crystal  symmetry  functional  remark  ΔE_mix vs. R-3m La4MgIn3 and R-3m Sr4MgIn3 [meV per atom]
Sr2La2MgIn3  No. 160  vdW-DF-C09  doubtful: it includes the strain energy of another functional's geometry  28.04
Sr3LaMgIn3  No. 160  HSE06  doubtful: it includes the strain energy of another functional's geometry  13.68